DFT results

1. Nb2Co2In [P4/mbm], (100) surface, 14.0 Å film: DFT-PBEsol specific surface energy 2.4 J m⁻²